| compound | case | method | remark | result |
|---|---|---|---|---|
| clean Cu(111) surface | reaction 2 PC6H6O3* → PC6H6O2* + PC6H5O3* + HO* at a full inhibitor layer of phenylphosphonic acid (bound by PhPO3H2 → PC6H6O3* + ½ H2; 4.7 per nm²), in-plane cell area 1.48 nm² | r²SCAN+rVV10 | - | P–O separation at the saddle point for the bond that breaks 2.03 Å; TS imaginary frequency (lower bound) 147 cm⁻¹; ZPVE contribution to the activation energy -0.06 eV |
| W(110) surface covered by half a monolayer of oxygen on triply coordinated sites in a (2×1) pattern | reaction [C4H9S]* + MoCl5 → Cl* + [C4H9S]MoCl4* at a full inhibitor layer of butanethiol (bound by BuSH → C4H9S* + ½ H2; 5.3 per nm²), less one molecule per cell,, 1.70 nm² supercell, gas pressure 10 Pa | transition-state theory on optB88-vdW//r²SCAN+rVV10 | not checked against measurements; each molecule is taken to wait as the bound ion; from a constrained structure, not a true saddle; the adsorbed precursor is ionized, so this holds only at about one per cell; the reference layer relaxed to a lower form; the top may be a constrained point on the way into the layer; with estimated vibrations | Arrhenius activation energy for reaction from the adsorbed state (400 °C) 0.69 eV; decadic logarithm of the rate coefficient in s⁻¹ for reaction out of the adsorbed state at 400 °C 7.2; log10 of the site-normalized forward reaction rate in s⁻¹ at 400 °C, treating the reaction as irreversible 4.1 |
| amorphous SiO2 with 4.1 OH per nm² | reaction C4H7O2* + H2 → nPrCOOH + H* at a full inhibitor layer of butanoic acid (bound by nPrCOOH + OH* → C4H7O2* + H2O; 3.4 per nm²), 1.45 nm² cell | optB88-vdW//r²SCAN+rVV10 | r2SCAN+rVV10 missed its lab check on layers' densities and losses; one patch of a glass that a learned potential made; the slab has a lower form | E(adsorbed products) − E(separated reactants) 0.53 eV; net reaction energy with reactants and products at infinite separation 1.63 eV; product desorption energy 1.10 eV |
| aminated (001) surface of monoclinic HfO2 with bridging NH2 and OH densities of 3.8 and 3.8 nm⁻², respectively | reaction O-H* + MoO2Cl2 → O-MoO2Cl* + HCl at a full inhibitor layer of aniline (bound by aniline + NH2* → C6H6N* + NH3; 3.8 per nm²), less one molecule per cell,, in-plane cell area 1.06 nm² | rev-vdW-DF2//r²SCAN+rVV10 | not checked against measurements; from a constrained structure, not a true saddle; the slab has a lower form; the true top may be higher | transition-state energy referenced to the reactants at infinite separation 0.06 eV; E_TS − E_IS, with the adsorbed state as initial state (IS) 1.20 eV; change in transition-state energy on inhibition, inhibited minus uninhibited, most favourable site on each surface 0.59 eV |
| TiN (100), bare | reaction C6H5S* + H2 → PhSH + H* at a full inhibitor layer of benzenethiol (bound by PhSH → C6H5S* + ½ H2; 2.8 per nm²), 1.78 nm² supercell, gas pressure 10 Pa | transition-state theory on r²SCAN+rVV10 | this method missed its lab check on layers' densities and losses; other bonds change too | E_A (Arrhenius) for volatile product desorption at 250 °C 1.46 eV; log10 of the pre-exponential of the product desorption step in s⁻¹ at 250 °C 18.0; log10 k_des (k_des in s⁻¹) for the gaseous product at 250 °C 4.0 |
| clean Ru(0001) surface | reaction C8H20NSi* + H2O → SiMe2(nBu)(NMe2) + OH* at a full inhibitor layer of butyl(dimethylamino)dimethylsilane (bound by SiMe2(nBu)(NMe2) → SiC8H20N* + ½ H2; 1.9 per nm²), 1.57 nm² supercell, gas pressure 10 Pa | transition-state theory on rev-vdW-DF2//r²SCAN+rVV10 | r2SCAN+rVV10 missed its lab check on layers' densities and losses; the loss may only thin the layer | log10(net TOF / s⁻¹) at 150 °C, without competing reactions -5.3; log10(net TOF / s⁻¹) at 250 °C, without competing reactions -4.0; log10(net TOF / s⁻¹) at 350 °C, without competing reactions -3.1; log10(net TOF / s⁻¹) at 450 °C, without competing reactions -2.4 |
| clean Mo(110) surface | H2 adsorbed on a full inhibitor layer of trimethoxy(phenyl)silane (bound by SiPh(OMe)3 → SiC9H13O3* + ½ H2; 1.3 per nm²), in-plane cell area 1.54 nm² | transition-state theory on optB88-vdW//r²SCAN+rVV10 | r2SCAN+rVV10 missed its lab check on layers' densities and losses | Arrhenius parameter E_a of molecular desorption at 250 °C 0.17 eV; 150 °C rate constant for desorption as the intact molecule, as log10(k/s⁻¹) 12.6; 250 °C rate constant for desorption as the intact molecule, as log10(k/s⁻¹) 13.0 |
| w-CoO(0001) with a bridging OH density of 5.7 × 10¹⁴ cm⁻² (Co native oxide model) | reaction O-H* + Hf(NMe2)4 → O-Hf(NMe2)3* + HNMe2 (Hf(NMe2)4 = tetrakis(dimethylamido)hafnium) at a full inhibitor layer of butylphosphonic acid (bound by BuPO3H2 → PC4H10O3* + H*; 2.8 per nm²), less one molecule per cell,, in-plane cell area 1.40 nm² | optB88-vdW//r²SCAN+rVV10 | not checked against measurements; from a constrained structure, not a true saddle; the true top may be higher; this method nearly closes the oxide's gap | transition-state energy referenced to the reactants at infinite separation -1.30 eV |
| bare Mo(110) versus 4H-SiC(0001), with one OH on each top Si atom | initial uptake of bis(ethylbenzene)molybdenum with no inhibitor, precursor pressure at the surface 10 Pa | transition-state theory on optB88-vdW//r²SCAN+rVV10 (no better than guessing on published processes) | r2SCAN+rVV10 missed its lab check on sticking probabilities; first steps on ideal surfaces, not a film's selectivity; this approach missed its lab check on selectivity; uptake on Mo(110) may be too high; uptake on hydroxylated SiC is rough | decimal log of the ratio of uptake rates on Mo(110) and on OH-terminated SiC at 150 °C 18.8; decimal log of the ratio of uptake rates on Mo(110) and on OH-terminated SiC at 250 °C 16.1; decimal log of the ratio of uptake rates on Mo(110) and on OH-terminated SiC at 350 °C 14.3 |